Computed values

HSE06 on r²SCAN geometries run on a-InGaZnO₄ obtained at a quenching rate of 3 K ps⁻¹, O atom (bonded to 1 In, 1 Ga and 1 Zn; to 1 In, 1 Ga and 2 Zn without the defect; 1.93 Å from the defect) at interstitial H (charge -1; as a hydroxyl; nearest metals Ga at 2.4 Å, Ga at 2.5 Å, Zn at 2.5 Å, Ga at 2.6 Å and In at 2.7 Å) (remark: such values missed their lab check; a learned potential made the glass; metals trap two of the electrons, and in HSE06 such forms are almost never as stable as charge +1; includes a lasting rearrangement of the glass) finished: ¹⁷O C_Q = -3.87 MHz